At the r2SCAN level, NbZrW$_{2}$C$_{4}$ (niobium zirconium tungsten carbide) (P2/m, No. 10) shows a mean Nb-site bond distance (CN = 6) of 2.256 angstrom.